MgLaCu2 (P63/mmc): calculated and measured properties

Lattice constant a. Calculations give 4.538 Å with r2SCAN meta-GGA and 4.571 Å with GGA-PBEsol. Experiment gives 4.67 Å (ZrPt2Al type).

Lattice constant c. Calculations give 8.718 Å with GGA-PBEsol and 9.385 Å with r2SCAN meta-GGA. Experiment gives 8.873 Å (ZrPt2Al type).